First-principles data

HISS predicts that tetragonal ZrRuPdSi2 (I-4m2) has a calculated band gap Eg of 0.00 eV.

HISS gives In3Ga5Se5S3 (P3m1) (at 4 GPa) a calculated band gap Eg of 1.74 eV.